[rev-vdW-DF2] BrCa2Ga2 (space group P6_3/mmc, hexagonal): ΔH_f = -0.98 eV per atom
[r²SCAN] P3S4Y8 (space group C2/m, monoclinic): ΔH_f = -2.00 eV per atom
[r2SCAN+rVV10] InSe2 (space group C2/m, monoclinic): ΔH_f = -0.51 eV per atom
[r2SCANh] AgGaS4Sn (space group I-4, tetragonal): ΔH_f = -0.57 eV per atom